[r2SCAN meta-GGA] hexagonal intermetallic YNiCu in #187: wavelength of the reflectance dip = 540 nm, reflectivity at the dip wavelength = 54 %
[r2SCAN meta-GGA] SrCu9Si4 in I4/mcm: principal EFG component V_zz at the Sr site = -0.91 ×10²¹ V/m², EFG asymmetry parameter η at the Sr site = 0.00, unsigned quadrupole coupling constant (QCC) of Sr = 6.71 MHz, highest-frequency Sr NQR line = 1.12 MHz, principal EFG component V_zz at the Si site = -1.76 ×10²¹ V/m², EFG asymmetry parameter η at the Si site = 0.77
[r2SCAN meta-GGA] hexagonal intermetallic Ca₂Ag in #189: electronic density of states at the Fermi level N(E_F) = 0.74 per eV per atom
[r2SCAN+U] monoclinic cesium vanadium oxide (CsV₂O₅) in #14: splitting between the top valence band and the next same-spin band = 0.02 eV
[r2SCAN meta-GGA] rhombohedral intermetallic Sr₂Pd₃Pt in #166: second-order elastic constant C11 = 151 GPa, second-order elastic constant C12 = 75.9 GPa, second-order elastic constant C13 = 69.7 GPa, second-order elastic constant C33 = 171 GPa, second-order elastic constant C44 = 36.0 GPa, second-order elastic constant C14 = 7.0 GPa
[r2SCAN+rVV10] monoclinic C₁₀H₁₀CdCl₂N₂S₂ in #15: VB1–VB2 splitting = 0.00 eV
[r2SCAN meta-GGA] NbPt2Zn in P4/mmm: wavelength of the reflectance dip = 400 nm, reflectivity at the dip wavelength = 48 %
[r2SCAN meta-GGA] L10 platinum manganese: unscreened Drude plasma energy = 2.63 eV, lowest bulk plasmon energy = 21.71 eV, interband absorption edge = 0.43 eV, solar-weighted absorptance of an optically thick sample = 39 %, luminous transmittance of a 10 nm thick film = 9 %, bandwidth of hyperbolic dispersion = 0.00 eV